First-principles data

Crystal	Symmetry	Case	Theory	Orientationally averaged effective hole mass (harmonic average) [m_e]	Shear modulus (VRH average) [GPa]	Young's modulus (Voigt–Reuss–Hill average) [GPa]	C11 [GPa]	C12 [GPa]
K$_3$SeF	Pm-3m, No. 221	constrained to the K$_3$TeF lattice	r²SCAN	1.012	12.92	30.76	40.03	4.87